Calculated properties

CaMnNiO4 [Pmc2_1] by r²SCAN+U -> mean linear CTE at room temperature (r2SCAN+U, full QHA) 9.6 ppm/°C, fraction of the positive contribution to thermal expansion canceled by modes with negative Grüneisen parameters at room temperature (r2SCAN+U) 0.00 %